| formula | space group | functional | computed energy gap [eV] |
|---|---|---|---|
| BaHSCl | C2/m | HSE06 hybrid DFT | 4.90 |